Crystal; Space group; Theory; Remark; Energy relative to the CuPt-type phase [meV/atom]
HfZr; Pm-3m; PBE; doubtful: it includes the strain energy of another functional's geometry; 75.91